[LDA] 1T-platinum(IV) sulfide, Fe-on-Pt substitution, Fe doping level: 5.56% (remark: doubtful: the moment doesn't fit the electron count, so bands are partly filled on this k-mesh): M_tot per cell = 1.455 μB, largest single-site spin moment (m_max) = 1.163 μB
[r2SCAN+rVV10] LiSc2NbO6 (lithium scandium niobium oxide) (space group R3, #146), Co-on-Li substitution, sublattice concentration 1/4: M_tot per cell = 2 μB, largest single-site spin moment (m_max) = 1.994 μB
[LDA] Ca-Cu-In compound CaCu4In (space group F-43m, #216), neutral antisite Ca on the In sublattice, 24-atom cell, μ_i = μ_i(pure element) (remark: doubtful: it includes the strain energy of another functional's geometry): E_form = 0.49 eV
[PET-OMAD-S (machine-learned potential)] BaMg6Zn4 (space group P-6m2): mean atomic volume = 21.5 Å³ per atom
[r2SCAN+D3(BJ)-ATM] K2VBr6 (potassium vanadium bromide) (space group C2/m, #12), (001) face, t_film = 17.8 Å: surface energy γ = 0.15 J/m^2
[PET-OMat-S (machine-learned potential)] Ti12Al6C5N (space group P-31m, #162): formation energy from the elements = -0.82 eV/atom
[HSE] Ba-Pd-Zn-Al compound BaPdZnAl (space group R3m, #160), neutral antisite Pd on the Zn sublattice, 32-atom cell, μ_i = μ_i(pure element) (remark: doubtful: it includes the strain energy of another functional's geometry): E_form = -0.82 eV
[GGA-PBEsol] L12 Fe3Ga, Pt-on-Fe substitution, Pt doping level: 8.33%: DOS near E_F (about ±0.4 eV) = 0.674 states/eV per atom, spin polarization near the Fermi level = -36.35 %, M_tot per cell = 25.96 μB, largest single-site spin moment (m_max) = 2.440 μB
[r²SCAN] Sr-Ca-Au compound SrCa2Au (space group P4mm, #99), (110) face, t_film = 5.3 Å: ⟨d_NN⟩ = 3.185 Å, film thickness measured between the outermost atomic centers = 2.903 Å, minimum distance between any two atoms = 2.909 Å
[vdW-DF2] Th-Pd-In compound Th2Pd2In (space group P4/mbm, #127): DOS near E_F (about ±0.4 eV) = 0.730 states/eV per atom
[r2SCAN+D3(BJ)] Hf2SSe3 (space group P2/m), P substituting for S, 1 in 4: ΔE_sub = 2.74 eV
[PET-OMAD-S (machine-learned potential)] BeAg2SnSe4 (beryllium silver tin selenide) (space group I-42m, #121): mean atomic volume = 23.8 Å³ per atom
[TPSSh] Cr3GaHfSe8 (chromium gallium hafnium selenide) (space group R3m, #160), neutral vacant Se site (next to 2 Cr and 1 Hf), supercell of 26 atoms (remark: doubtful: the moment doesn't fit the electron count, so bands are partly filled on this k-mesh): theoretical E_gap (HOMO-LUMO) = 0.000 eV, M_tot per cell = 19.49 μB, largest single-site spin moment (m_max) = 3.571 μB
[r²SCAN] Mo15Si2Sb10 (space group Cm), close pair: unit-cell edge length a = 14.14 Å, cell parameter along the b axis = 10.14 Å, unit-cell parameter c = 9.986 Å, shortest Si–Si distance = 3.323 Å
[mBEEF] SrO3 (strontium oxide) (space group Aea2, #41), (100) face, t_film = 14.7 Å: theoretical lowest direct band-gap energy E_dir = 3.167 eV
[r²SCAN] LaPt2SnP (space group Cmme), As substituting for P, 1 in 6 (remark: doubtful: the average over energy may be far from the value at the Fermi level itself, and can even change the other way): DOS near E_F (about ±0.4 eV) = 0.449 states/eV per atom
[r2SCAN+rVV10] SnSbTe3 (space group P21/m, #11), two-dimensional crystal, 2 ML: energy of cleavage = 0.36 J/m^2
[r²SCAN] Pt4AgCu5, (101) film, about 8 Å thick ({501} on the underlying tetragonal axes), with Ni for the outermost Cu (remark: doubtful): electron work function = 4.77 eV
[r2SCAN+D4] ordered Ba0.5Sr0.5Te (space group R3m, #160): effective mass of electrons = 0.51 m₀
[SG4] LaRh2B2N (space group I4/mmm, #139), neutral antisite B on the Rh sublattice, 30-atom cell, μ_i = μ_i(pure element) (remark: doubtful: it includes the strain energy of another functional's geometry): E_form = 3.48 eV
[LDA] Sr2Au4InSi3 (strontium gold indium silicide) (space group P-4m2, #115), neutral vacant Au site (site 1 of 3), 30-atom cell, μ_i = μ_i(pure element) (remark: doubtful: it includes the strain energy of another functional's geometry): E_form = 1.64 eV
[HSE] Pt-Au compound PtAu5 (space group Cmmm, #65), (010) face, t_film = 11.9 Å (remark: doubtful: the k-mesh, or the interpolation on it, may be too coarse): DOS near E_F (about ±0.2 eV) = 0.273 states/eV per atom
[r²SCAN] Sc6GeSe2S3 (space group C2/m, #12): mean atomic volume = 19.1 Å³ per atom
[rVV10] ZrSn3S7Se (space group Pm, #6) (remark: without LO-TO splitting): highest Γ-point phonon frequency = 314 cm^-1
[DD-RSH-CAM] RbLiSnF6 (space group P312), neutral H interstitial, 27-atom cell: theoretical E_gap (HOMO-LUMO) = 5.652 eV, M_tot per cell = 1 μB, largest single-site spin moment (m_max) = 0.183 μB
[LDA] In3BiTe4 (indium bismuth telluride) (space group I4/mmm, #139), (100) face, t_film = 15.6 Å (remark: doubtful: it includes the strain energy of another functional's geometry): surface energy γ = 0.37 J/m^2
[PET-OMat-S (machine-learned potential)] Pd-Ag-Au compound Pd20AgAu3 (space group I4/mmm, #139): G_H = 37.46 GPa, polycrystalline Young's modulus (Hill) = 104.0 GPa, highest Γ-point phonon frequency of the simulation cell = 205.3 cm^-1, mixing enthalpy with respect to P4/mmm Pd5Au and P4/mmm Pd5Ag = -2.454 meV per atom, Hill-averaged Poisson ratio = 0.388, v_L (polycrystal) = 4.054 km/s
[GGA-PBEsol] Sc-Ir-Ga compound Sc3Ir2Ga4 (space group C2/m, #12): lowest optical-branch frequency at the BZ center (negative for an imaginary mode) = 70.94 cm^-1
[AM05] MgAl4O7 (magnesium aluminum oxide) (space group C2/c, #15): theoretical maximum bandgap in the neighbourhood of the Fermi energy = 4.462 eV, theoretical E_gap (HOMO-LUMO) = 4.462 eV
[PET-OMat-S (machine-learned potential)] SrAu2Ge2 (strontium gold germanide) (space group P4/nmm, #129): G_H = 18.70 GPa, polycrystalline Young's modulus (Hill) = 51.36 GPa, elastic constant C11 = 94.82 GPa, elastic constant C12 = 39.36 GPa, elastic constant C13 = 61.21 GPa, elastic constant C33 = 107.2 GPa
[PET-MAD-S 1.6 (machine-learned potential)] (11-20) ordered Zr0.5Ti0.5As surface (space group P63mc, #186), t_film = 7.4 Å: surface energy γ = 1.51 J/m^2
[GGA-PBEsol] Zr6RhSb2 (zirconium rhodium antimonide) (space group P31m, #157), neutral antisite Rh on the Sb sublattice, 27-atom cell, μ_i = μ_i(pure element): E_form = 1.73 eV